We ran DFT-r2SCAN on 1T-tantalum carbosulfide (r²SCAN geometry) (remark: without dispersion, so weakly bound layers or chains may lie too far apart) and found that its areal ballistic conductance for transport normal to the (0001) plane is 0.0678 ×10¹⁵ S/m², its areal ballistic conductance for transport normal to the (10-10) plane is 0.466 ×10¹⁵ S/m², its areal ballistic conductance for transport normal to the (11-20) plane is 0.472 ×10¹⁵ S/m² and its areal ballistic conductance for transport normal to the (10-11) plane is 0.446 ×10¹⁵ S/m². We ran DFT-PBEsol on lanthanum nickel silicide (LaNi₄Si) (Cmmm, No. 65) (r2SCAN cell and atomic positions, with b > a > c) and found that its areal ballistic conductance for transport normal to the (111) plane is 0.612 ×10¹⁵ S/m². We ran DFT-r2SCAN on Ca5Ir (Pnma) (r2SCAN structure, axes c < a < b) and found that its areal ballistic conductance for transport normal to the (001) plane is 0.258 ×10¹⁵ S/m², its areal ballistic conductance for transport normal to the (100) plane is 0.257 ×10¹⁵ S/m², its areal ballistic conductance for transport normal to the (010) plane is 0.242 ×10¹⁵ S/m², its areal ballistic conductance for transport normal to the (110) plane is 0.252 ×10¹⁵ S/m², its areal ballistic conductance for transport normal to the (101) plane is 0.246 ×10¹⁵ S/m² and its areal ballistic conductance for transport normal to the (011) plane is 0.258 ×10¹⁵ S/m². When β-BiPd (DFT-r2SCAN optimised structure, b0 < a0 < c0) is calculated with DFT-PBEsol, the areal ballistic conductance for transport normal to the (001) plane is 0.483 ×10¹⁵ S/m², the areal ballistic conductance for transport normal to the (100) plane is 0.496 ×10¹⁵ S/m², the areal ballistic conductance for transport normal to the (010) plane is 0.493 ×10¹⁵ S/m², the areal ballistic conductance for transport normal to the (110) plane is 0.527 ×10¹⁵ S/m², the areal ballistic conductance for transport normal to the (101) plane is 0.493 ×10¹⁵ S/m² and the areal ballistic conductance for transport normal to the (011) plane is 0.506 ×10¹⁵ S/m². We ran LAK on strontium ruthenium germanide (SrRu₂Ge₂) (I4/mmm, No. 139) (r²SCAN geometry) and found that its areal ballistic conductance for transport normal to the (001) plane is 0.241 ×10¹⁵ S/m², its areal ballistic conductance for transport normal to the (100) plane is 0.284 ×10¹⁵ S/m², its areal ballistic conductance for transport normal to the (110) plane is 0.289 ×10¹⁵ S/m², its areal ballistic conductance for transport normal to the (101) plane is 0.296 ×10¹⁵ S/m² and its areal ballistic conductance for transport normal to the (111) plane is 0.295 ×10¹⁵ S/m². When Al2CuMg (Cmcm) (r2SCAN structure, axes a < c < b) is calculated with LAK, the areal ballistic conductance for transport normal to the (001) plane is 0.669 ×10¹⁵ S/m², the areal ballistic conductance for transport normal to the (100) plane is 0.620 ×10¹⁵ S/m², the areal ballistic conductance for transport normal to the (010) plane is 0.484 ×10¹⁵ S/m², the areal ballistic conductance for transport normal to the (110) plane is 0.616 ×10¹⁵ S/m², the areal ballistic conductance for transport normal to the (101) plane is 0.668 ×10¹⁵ S/m² and the areal ballistic conductance for transport normal to the (011) plane is 0.639 ×10¹⁵ S/m². When NbSn₂ intermetallic (Fddd, No. 70) (r²SCAN geometry, a < b < c setting) is calculated with DFT-r2SCAN, the areal ballistic conductance for transport normal to the (001) plane is 0.303 ×10¹⁵ S/m², the areal ballistic conductance for transport normal to the (100) plane is 0.347 ×10¹⁵ S/m², the areal ballistic conductance for transport normal to the (010) plane is 0.401 ×10¹⁵ S/m², the areal ballistic conductance for transport normal to the (110) plane is 0.371 ×10¹⁵ S/m², the areal ballistic conductance for transport normal to the (101) plane is 0.344 ×10¹⁵ S/m² and the areal ballistic conductance for transport normal to the (011) plane is 0.396 ×10¹⁵ S/m². We ran DFT-HSE06 on Lu₂Ni₂In intermetallic (P4/mbm, No. 127) (r²SCAN geometry) and found that its areal ballistic conductance for transport normal to the (001) plane is 0.437 ×10¹⁵ S/m², its areal ballistic conductance for transport normal to the (100) plane is 0.304 ×10¹⁵ S/m², its areal ballistic conductance for transport normal to the (110) plane is 0.304 ×10¹⁵ S/m², its areal ballistic conductance for transport normal to the (101) plane is 0.440 ×10¹⁵ S/m² and its areal ballistic conductance for transport normal to the (111) plane is 0.435 ×10¹⁵ S/m². We ran DFT-PBEsol on barium aluminum silicide (BaAl₂Si₂) (I4/mmm, No. 139) (r²SCAN geometry) and found that its areal ballistic conductance for transport normal to the (001) plane is 0.205 ×10¹⁵ S/m², its areal ballistic conductance for transport normal to the (100) plane is 0.233 ×10¹⁵ S/m², its areal ballistic conductance for transport normal to the (110) plane is 0.242 ×10¹⁵ S/m², its areal ballistic conductance for transport normal to the (101) plane is 0.234 ×10¹⁵ S/m² and its areal ballistic conductance for transport normal to the (111) plane is 0.244 ×10¹⁵ S/m². We ran r2SCAN + SOC on lanthanum osmium silicide (LaOs₂Si₂) (I4/mmm, No. 139) (remark: not checked against measurements) and found that its areal ballistic conductance for transport normal to the (001) plane is 0.603 ×10¹⁵ S/m², its areal ballistic conductance for transport normal to the (100) plane is 0.381 ×10¹⁵ S/m², its areal ballistic conductance for transport normal to the (110) plane is 0.387 ×10¹⁵ S/m², its areal ballistic conductance for transport normal to the (101) plane is 0.424 ×10¹⁵ S/m², its areal ballistic conductance for transport normal to the (111) plane is 0.390 ×10¹⁵ S/m² and its orientation-averaged ballistic conductance per unit area is 0.461 ×10¹⁵ S/m². When Ba₃Al₅ intermetallic (P6₃/mmc, No. 194) (r²SCAN geometry) is calculated with DFT-PBEsol, the areal ballistic conductance for transport normal to the (0001) plane is 0.257 ×10¹⁵ S/m², the areal ballistic conductance for transport normal to the (10-10) plane is 0.177 ×10¹⁵ S/m², the areal ballistic conductance for transport normal to the (11-20) plane is 0.179 ×10¹⁵ S/m² and the areal ballistic conductance for transport normal to the (10-11) plane is 0.202 ×10¹⁵ S/m². We ran DFT-HSE06 on B19 MoRh (remark: not checked against measurements; the lattice has imaginary phonons at 295 K in one or more functionals) and found that its areal ballistic conductance for transport normal to the (111) plane is 1.26 ×10¹⁵ S/m² and its orientation-averaged ballistic conductance per unit area is 1.18 ×10¹⁵ S/m².